Within DFT-PBEsol, Sr2Sc3InO8 (space group Cm) (remark: doubtful) is found to have a hole mass (harmonic mean over directions) of 1.371 m_e.
RbCdYBr3Cl3 (space group P1) was studied in r²SCAN-L (remark: doubtful), where its hole mass (harmonic mean over directions) equals 2.740 m_e.
Within DFT-r2SCAN, SrCd3In6O12Te (space group R3m) (remark: doubtful) is found to have a hole mass (harmonic mean over directions) of 5.862 m_e.
Sr4ZnCdAs4 (space group Cm) was studied in rev-vdW-DF2, where its hole mass (harmonic mean over directions) equals 0.220 m_e.